First-principles data

V2KBr3Cl3 (space group Cm) / SevenNet-0 (machine-learned potential) / volume 30 Å³/atom